Calculated properties

## K2RbCs3H6 (C2/m, No. 12)
r²SCAN+rVV10 shifted to the HSE06 gap results
threshold energy for direct absorption of 1 per micrometer: 3.51 eV
calculated onset energy in excess of the band gap E$_g$: 0.07 eV
threshold energy for direct absorption of 10 per micrometer: 4.00 eV
direct contribution to the absorption coefficient at 589 nm: 0.00 per μm
theoretical maximum power conversion efficiency of a 0.5 μm thick solar cell from direct absorption: 1.2 %

## Ra$_3$Co$_2$H$_{12}$ (#164)
r²SCAN shifted to the HSE06 gap results
threshold energy for direct absorption of 1 per micrometer: 4.31 eV
calculated onset energy in excess of the band gap E$_g$: 0.17 eV
threshold energy for direct absorption of 10 per micrometer: 5.60 eV
direct contribution to the absorption coefficient at 589 nm: 0.00 per μm
theoretical maximum power conversion efficiency of a 0.5 μm thick solar cell from direct absorption: 0.0 %

## C$_2$H$_8$AuClN$_4$S$_2$ (#15)
r²SCAN+rVV10 shifted to the HSE06 gap results
threshold energy for direct absorption of 1 per micrometer: 3.95 eV
calculated onset energy in excess of the band gap E$_g$: 0.00 eV
threshold energy for direct absorption of 10 per micrometer: 3.98 eV
direct contribution to the absorption coefficient at 589 nm: 0.00 per μm
theoretical maximum power conversion efficiency of a 0.5 μm thick solar cell from direct absorption: 0.0 %

## phenakite-type beryllium phosphorus nitride
r²SCAN shifted to the HSE06 gap results
threshold energy for direct absorption of 1 per micrometer: 6.28 eV
calculated onset energy in excess of the band gap E$_g$: 0.69 eV
threshold energy for direct absorption of 10 per micrometer: 6.80 eV
direct contribution to the absorption coefficient at 589 nm: 0.00 per μm
theoretical maximum power conversion efficiency of a 0.5 μm thick solar cell from direct absorption: 0.0 %

## NbOF$_3$ (niobium oxytrifluoride) (#136)
r²SCAN+rVV10 shifted to the HSE06 gap results
threshold energy for direct absorption of 1 per micrometer: 5.12 eV
calculated onset energy in excess of the band gap E$_g$: 0.23 eV
threshold energy for direct absorption of 10 per micrometer: 5.15 eV
direct contribution to the absorption coefficient at 589 nm: 0.00 per μm
theoretical maximum power conversion efficiency of a 0.5 μm thick solar cell from direct absorption: 0.0 %

## AsOF (#14)
r²SCAN+rVV10 shifted to the HSE06 gap results
threshold energy for direct absorption of 1 per micrometer: 5.42 eV
calculated onset energy in excess of the band gap E$_g$: 0.02 eV
threshold energy for direct absorption of 10 per micrometer: 5.91 eV
direct contribution to the absorption coefficient at 589 nm: 0.00 per μm
theoretical maximum power conversion efficiency of a 0.5 μm thick solar cell from direct absorption: 0.0 %

## K$_2$PdCl$_2$F$_4$ (#139)
r²SCAN shifted to the HSE06 gap results
threshold energy for direct absorption of 1 per micrometer: 3.50 eV
calculated onset energy in excess of the band gap E$_g$: 0.63 eV
threshold energy for direct absorption of 10 per micrometer: 3.94 eV
direct contribution to the absorption coefficient at 589 nm: 0.00 per μm
theoretical maximum power conversion efficiency of a 0.5 μm thick solar cell from direct absorption: 1.5 %

## K$_2$MgSiSe$_4$ (#121)
r²SCAN+rVV10 shifted to the HSE06 gap results
threshold energy for direct absorption of 1 per micrometer: 4.15 eV
calculated onset energy in excess of the band gap E$_g$: 0.44 eV
threshold energy for direct absorption of 10 per micrometer: 4.50 eV
direct contribution to the absorption coefficient at 589 nm: 0.00 per μm
theoretical maximum power conversion efficiency of a 0.5 μm thick solar cell from direct absorption: 0.0 %

## LiPbRhF$_6$ (#163)
r²SCAN shifted to the HSE06 gap results
threshold energy for direct absorption of 1 per micrometer: 4.07 eV
calculated onset energy in excess of the band gap E$_g$: 0.08 eV
threshold energy for direct absorption of 10 per micrometer: 4.32 eV
direct contribution to the absorption coefficient at 589 nm: 0.00 per μm
theoretical maximum power conversion efficiency of a 0.5 μm thick solar cell from direct absorption: 0.0 %

## TlAgIn2Cl8 (R-3)
r²SCAN+rVV10 shifted to the HSE06 gap results
threshold energy for direct absorption of 1 per micrometer: 4.40 eV
calculated onset energy in excess of the band gap E$_g$: 0.36 eV
threshold energy for direct absorption of 10 per micrometer: 4.79 eV
direct contribution to the absorption coefficient at 589 nm: 0.00 per μm
theoretical maximum power conversion efficiency of a 0.5 μm thick solar cell from direct absorption: 0.0 %

## Pb$_2$Mn$_2$CrO$_9$ (#2)
r²SCAN+U shifted to the HSE06 gap results
threshold energy for direct absorption of 1 per micrometer: 2.84 eV
calculated onset energy in excess of the band gap E$_g$: 0.16 eV
threshold energy for direct absorption of 10 per micrometer: 3.26 eV
direct contribution to the absorption coefficient at 589 nm: 0.00 per μm
theoretical maximum power conversion efficiency of a 0.5 μm thick solar cell from direct absorption: 6.5 %

## CsYMgI$_6$ (#149)
r²SCAN+rVV10 shifted to the HSE06 gap results
threshold energy for direct absorption of 1 per micrometer: 4.22 eV
calculated onset energy in excess of the band gap E$_g$: 0.02 eV
threshold energy for direct absorption of 10 per micrometer: 4.36 eV
direct contribution to the absorption coefficient at 589 nm: 0.00 per μm
theoretical maximum power conversion efficiency of a 0.5 μm thick solar cell from direct absorption: 0.0 %